At the r2SCAN on HSE06 geometries level, zinc on the aluminum site complexed with yttrium on the aluminum site in corundum (Al₂O₃) (charge 0, spin 1/2, about C1 symmetry, nucleus: Zn with 5 O at 1.90 to 2.24 Å, part of the defect, 2.42 Å from the atom with the most spin) (remark: the isotropic part lacks core polarization) shows an isotropic hyperfine coupling constant of ⁶⁷Zn of -14.7 MHz and a ⁶⁷Zn dipolar hyperfine coupling T (A∥ = a_iso + 2T) of -4.45 MHz.
According to LAK on r2SCAN geometries, a Ga atom (with a share of the trapped electrons; neighbours O at 1.94, 1.95, 1.97 and 2.19 Å; nearest metal In at 2.81 Å; 1.69 Å from the defect) at an O vacancy with one H 2.6 Å away (charge -1; as H on metal; the missing O was bonded to 3 In and 1 Zn; the metals nearest to the vacant site are Ga at 1.7 Å, In at 1.7 Å, In at 2.5 Å, In at 2.9 Å and Zn at 3.2 Å) in amorphous oxide with a metal composition of In:Ga:Zn = 4:1:1 (remark: such values missed their lab check; a learned potential made the glass; metals trap two of the electrons, and in HSE06 such forms are almost never as stable as charge +1; the sign means little, as η is near 1) has a ⁷¹Ga quadrupole coupling C_Q (eQV_zz/h) of -9.7 MHz and a quadrupolar asymmetry parameter η_Q of 0.97.
At the HSE06 on r2SCAN geometries level, an O atom (bonded to 3 In and 1 Ga; 2.83 Å from the defect) at interstitial H (charge -1; as a hydroxyl; nearest metals In at 2.6 Å, Zn at 2.6 Å, In at 2.7 Å, Ga at 2.8 Å and Ga at 3.0 Å) in amorphous oxide with a metal composition of In:Ga:Zn = 3:2:1 (remark: such values missed their lab check; a learned potential made the glass; it may ionize in a larger cell; metals trap two of the electrons, and in HSE06 such forms are almost never as stable as charge +1; the sign means little, as η is near 1) shows an oxygen-17 quadrupolar coupling C_Q of -3.71 MHz.
According to r²SCAN, a Ga atom (with a share of the trapped electrons; neighbours O at 1.86, 1.92, 2.01 and 2.35 Å; nearest metal In at 2.76 Å; 3.54 Å from the defect) at an O vacancy holding one H (charge -1; as H on metal; the missing O was bonded to 2 In, 1 Ga and 1 Zn; nearest metals In at 2.1 Å, Zn at 2.1 Å, Ga at 2.3 Å, In at 2.9 Å and Ga at 3.4 Å) in amorphous oxide with a metal composition of In:Ga:Zn = 2:3:1 (remark: not checked against measurements; a learned potential made the glass; it may ionize in a larger cell; metals trap two of the electrons, and in HSE06 such forms are almost never as stable as charge +1; without the cell's charged background, about 0.2 eV higher per unit of positive charge; with the core hole its sign may differ) has an initial-state ΔBE(Ga 1s) vs. the Ga mean in the defect-free film of 0.33 eV and a Ga 1s BE shift (initial state only, same atom, defective minus pristine) of 0.19 eV.
At the ωB97X-D3(BJ) level, the reactant-side complex (gas-phase ligand exchange, HfI₄ + Ga(CH₃)₃ → Hf(CH₃)I₃ + Ga(CH₃)₂I) (singlet state) shows a ΔS(298 K, 1 bar) relative to separated reactants of -190.0 J/(mol K), a bond length d_Hf–Ga of the additional bond between the two reacting species of 2.79 Å, a Mayer bond order for the additional inter-reactant Hf-Ga bond of 0.19, a bond length d_Hf–C of the additional bond between the two reacting species of 2.66 Å, a Mayer bond order for the additional inter-reactant Hf-C bond of 0.34 and a sum of Hirshfeld charges on the atoms of the first reactant of -0.10 e.
According to rev-vdW-DF2, Ir(hfac)(CO)₂* → Ir(CF₃C(O)CC(CF₃)O)(CO)₂* + H* on Ir(211) at 4.4 Al per nm² precoverage (1.82 nm² cell, hfac: hexafluoroacetylacetonate) (remark: the barrier may be too high, as the path starts above the reactants' lowest state) has a stretched C-H bond length in the TS geometry (bond breaking) of 1.69 Å, a magnitude of the imaginary vibrational wavenumber at the saddle point, slab kept rigid of 831 cm^-1, a net atomic Bader charges summed over the adsorbate in the transition state of -2.72 e and a zero-point energy correction to the forward activation energy of -0.21 eV.
According to CCSD(T) with measured sublimation enthalpies and rev-vdW-DF2's formation energy of the solid, the reaction 2 Ru(Me-amd)2(CO)2(g) + Si3H8(g) → Ru2Si3(s) + 4 CH3NCCH2(g) + 4 HCN(g) + 4 CO(g) + 10 H2(g) (Me-amd: N,N'-dimethylacetamidinate) has a reaction enthalpy at 298 K of 10.04 eV.
According to r²SCAN, interstitial H near the orthorhombic Hf₀.₅Zr₀.₅O₂(100)/amorphous Al₂O₃ interface (3.6 Å into the amorphous Al2O3 from interface 1, bonded to 1 O at charge +1, bonded to 2 Al at charge -1, Fermi level at the VBM of orthorhombic Hf0.5Zr0.5O2, against H2 molecules) (remark: one site in one model; includes a wider rearrangement of the stack; not checked against measurements) has a ΔE_f, charge state +1 of -2.25 eV.
At the r²SCAN level, an O atom (bonded to 1 Ga and 2 Zn at 1.84 to 1.92 Å) in amorphous oxide with a metal composition of In:Ga:Zn = 1:2:1 (quenched sample no. 8, free of defects) (remark: such values missed their lab check; a learned potential made the glass) shows an oxygen-17 quadrupolar coupling C_Q of 4.75 MHz and a quadrupolar asymmetry parameter η_Q of 0.37.
According to r²SCAN, wurtzite-type Zn₀.₆₇Mg₀.₃₃O containing Si at 4.17% of cation sites and charge-balancing cation vacancies at 4.17% of cation sites (zero external stress, random alloy modelled by one Zn₂₈Mg₁₆Si₂O₄₈ SQS, no domain walls) (remark: not checked against measurements) has a C11 of 185 GPa, a C12 of 104 GPa, a C13 of 88 GPa, a C33 of 163 GPa and a C44 of 42 GPa.
At the harmonic transition-state theory on RPBE//rev-vdW-DF2 level, the reaction acac* → CH3C(CH)O* + CH3CO* on Al/Ru-terminated RuAl(110) (acac: acetylacetonate) shows a 200 °C forward rate constant, log10(k/s⁻¹) of 7.1, a 300 °C forward rate constant, log10(k/s⁻¹) of 8.3, a 400 °C forward rate constant, log10(k/s⁻¹) of 9.1 and a log10(k_rev/s⁻¹) at 300 °C, per site at unit coverages of 2.8.
At the r2SCAN+rVV10 level, SiH2(NHtBu)2 adsorbed on α-cristobalite SiO2(101) with 4.9 F per nm² (coverage 0.61 × 10¹⁴ cm⁻², molecular state) (remark: not checked against measurements) shows an adsorption energy (negative if bound) of -0.61 eV.